According to LDA (Quantum ESPRESSO, on a learned potential's structure, grain ang: 13.5, mesh ang: 42, relaxed ang: 9), a (10-11) grain boundary in Ru with S for its tight atom has a segregation energy normalised per defect of -1.37 eV.